strontium metasilicate [Pm3̄m, No. 221] (at 10 GPa) was studied in r2SCAN+D4 (remark: without LO-TO splitting), where its top optical phonon equals 694 cm-1.
Br₆LaRb₃ [R3̄, No. 148] was studied in SevenNet-0 (machine-learned potential) (remark: without LO-TO splitting), where its top optical phonon equals 147 cm-1.
Within r2SCAN, MnPdSi₂Sr [F222, No. 22] is found to have a calculated band gap of 0.00 eV.
Within HSE06, GeO₆Pt₂ [C2/m, No. 12] is found to have a calculated smallest direct gap of 3.624 eV.